- gas-phase ligand-exchange reaction MoO2I2 + SiH2Cl2 → MoH(O)2I + SiHCl2I: PW6B95-D3(BJ)//ωB97X-D3(BJ) (remark: not checked against measurements) activation enthalpy at 298 K (from separated reactants, singlet path) 99.3 kJ/mol
- bare TiN (100) substrate, O atom (in C5H9O2; bonded to C, and to Ti of the surface; one of 2 alike) of reacted tBuCOOH (split into C5H9O2 (on Ti) and H (on Ti)), θ = 0.86 nm⁻²: PBEsol ΔSCF on r2SCAN+rVV10 geometries (remark: not checked against measurements; other products may be lower) core-level O 1s binding-energy shift (relative to O bonded to C in gaseous tBuCOOH, after adding the adsorbate-free surface's work function) -3.05 eV
- one tantalum atom on an unsupported 1H-MoSe2 monolayer with a pair of selenium vacancies stacked directly above one another in the two faces, adatom at its adsorption site, supercell with 79 sheet atoms: r2SCAN+rVV10 highest filled level relative to the vacuum (on the atom's side) -4.80 eV, lowest empty level relative to the vacuum (on the atom's side) -4.18 eV
- gas-phase dissociative ionization e⁻ + Mo(NtBu)Me → MoMe + NtBu⁺ (rearranged) + 2 e⁻: B2GP-PLYP-D3(BJ)//ωB97X-D3(BJ) (remark: not checked against measurements) thermochemical threshold energy at 0 K 10.46 eV
- gaseous FeCl(CO), name: carbonylchloroiron: ωB97X-D3(BJ) Fe-Cl distance 2.175 Å, Fe-C distance 1.833 Å, C-Fe-Cl angle 179 degrees
- OH-covered wurtzite ZnO(0001) with 5.6 bridging OH groups per nm², reaction O-H* + SiH2Cl2 → O-SiH2Cl* + HCl (first ligand exchange), 1.08 nm² slab cell: r2SCAN+rVV10 (remark: this method missed its lab check on barriers; a more strongly bound state lies off this path; the polar slab has an unscreened field; the products lie above the transition state; the saddle covers only part of the step) activation barrier (from the adsorbed state) 0.35 eV
- T-phase (P42/nmc) ZrO2 (100) film with 8 layers of metal ions and vacuum on both sides, indexed to lattice parameters 3.6, 3.6 and 5.2 Å, both faces N-substituted, each with 1 × (2 N for 3 O) per 37 Å² cell: one-shot HSE06 on r2SCAN+rVV10 orbitals and geometries (remark: not checked against measurements; it may have no barrier to the lower form; only metastable; the k-mesh can miss a band edge) ionisation energy (mean of both faces) 6.25 eV, electron affinity (mean of both faces) 1.57 eV, theoretical band gap (counting any surface states) 4.68 eV
- CH4(ads) → CH3(ads) + H(ads) on Si-terminated Mo5Si3(110): rev-vdW-DF2 C-H distance in the transition state (breaking bond) 1.47 Å, magnitude of the transition state's imaginary frequency (rigid slab) 933 cm-1, net Bader charge on the adsorbate in the transition state -0.29 e, zero-point correction to the forward barrier -0.12 eV
- CoH(PF3)3(ads) → Co(PF3)3(ads) + H(ads) on Si-terminated CoSi2(111): harmonic transition-state theory on optB88-vdW//rev-vdW-DF2 (remark: the same calculation in rev-vdW-DF2 missed its lab check on barriers) log10 of the forward rate constant in s⁻¹ (200 °C) 8.9, log10 of the forward rate constant in s⁻¹ (300 °C) 9.5, log10 of the forward rate constant in s⁻¹ (400 °C) 10.0, log10 of the backward rate constant in s⁻¹ (300 °C, per site at unit coverages) 7.8
- InP, antisite P on the In sublattice (P_In), charge +2, Td symmetry, local vibrational mode: the highest of 2 found about its light atoms, 3-fold degenerate: r2SCAN (remark: further local modes may be missing) harmonic wavenumber 380 cm-1, harmonic wavenumber (64-site cell, one k-point) 384 cm-1
- wurtzite Al0.67Sc0.33N(0001) thin-film capacitor with its top and bottom Rh(111) electrodes shorted together, tFE = 8 cation layers, ordered alloy (minority-cation zigzag chains), Rh (fcc) strained to the FE, abrupt interfaces, single domain: r2SCAN+rVV10 (remark: the same calculation in HSE06 missed its lab check) electron barrier (interface that the polarization points away from) 1.77 eV, electron barrier (interface that the polarization points toward) 1.83 eV, hole barrier (interface that the polarization points away from) 1.53 eV, hole barrier (interface that the polarization points toward) 1.47 eV
- (012) Rh2Si surface (Pnma), outer planes as cut: Rh/Rh/Si/Si at depths of 0.0/0.1/0.3/0.5 Å, axes: 5.5 × 3.9 × 7.4 Å: rev-vdW-DF2 (remark: not checked against measurements) work function 4.89 eV